Calculated properties

Crystal; Space group; Case; Theory; Remark; Result
Yb2AgAuIn4; Amm2, no. 38; +3% strain along the [010] axis, no transverse cell relaxation; DFT (PBEsol); -; "energy relative to the unstrained cell 6.781 meV/atom; uniaxial stress, positive in tension 3.165 GPa"
Ta2Cr2AlC3; P63/mmc; +1% biaxial strain in the (0001) plane; PET-OMat-S (machine-learned potential); -; "energy relative to the unstrained cell 3.148 meV/atom; mean in-plane stress, positive in tension 4.249 GPa"
Cs2KSnOF5; I4mm, no. 107; -2.4% axial strain in the [110] direction; CHGNet 0.3.0+D3(BJ) (machine-learned potential); -; "energy relative to the unstrained cell 2.332 meV/atom; uniaxial stress, positive in tension -1.610 GPa"
Ba3Mg2Cu2Bi4; P-3m1, no. 164; (0001) biaxial strain, ε = -1%; DFT (PBEsol); -; "energy relative to the unstrained cell 1.948 meV/atom; mean in-plane stress, positive in tension -0.941 GPa"
CsUTiTe5; Pmma, no. 51; (001) biaxial strain, ε = +1.6%; DFT (PBEsol); doubtful; energy relative to the unstrained cell 3.158 meV/atom
TaCo2Al; Fm-3m, no. 225; (110) biaxial strain, ε = -1%; MACE-MPA-0 (machine-learned potential); -; "energy relative to the unstrained cell 3.206 meV/atom; mean in-plane stress, positive in tension -4.075 GPa"
Ag2ZnSnSTe3; Cm; -1% biaxial strain in the (001) plane; DFT (r2SCAN); -; "energy relative to the unstrained cell 0.924 meV/atom; mean in-plane stress, positive in tension -0.496 GPa"
purple plague (AuAl2); Fm-3m; +1.5% shear strain between [001] and [110]; EAM (force field); -; "energy relative to the unstrained cell -0.502 meV/atom; shear stress -0.538 GPa"
AgCuInGaSe4; I-4, no. 82; (100) biaxial strain, ε = +1%; DFT (PBEsol); -; "energy relative to the unstrained cell 0.812 meV/atom; mean in-plane stress, positive in tension 0.578 GPa"
Sc4As2Se3; C2/m, no. 12; +1.5% axial strain in the [010] direction; SG4; -; "energy relative to the unstrained cell 1.363 meV/atom; uniaxial stress, positive in tension 1.386 GPa"
Sb4Te3; R-3m, no. 166; [11-20]–[0001] shear strain: +1.8%; SG4; -; "energy relative to the unstrained cell 1.538 meV/atom; shear stress 0.904 GPa"
In3S4; Fd-3m, no. 227; (001) biaxial strain, ε = -2%; DFT (PBEsol); doubtful; energy relative to the unstrained cell 2.946 meV/atom
KCoF3; P4/mmm; +1.5% uniaxial strain along [001], other dimensions held; SevenNet-l3i5 (machine-learned potential); -; "energy relative to the unstrained cell 0.993 meV/atom; uniaxial stress, positive in tension 1.494 GPa"
InSb; Pmna, no. 53; -1.5% axial strain in the [001] direction; DFT (PBEsol); doubtful; energy relative to the unstrained cell 1.995 meV/atom
Ca2SrAl2As4; C2/m, no. 12; [001]–[010] shear strain: +6.75%; DFT (PBEsol); -; "energy relative to the unstrained cell 5.773 meV/atom; shear stress 1.111 GPa"
ordered Mg0.25Hg0.25Zn0.5Te; Amm2, no. 38; (010) biaxial strain, ε = -1%; DFT (r2SCAN); -; "energy relative to the unstrained cell 1.686 meV/atom; mean in-plane stress, positive in tension -0.833 GPa"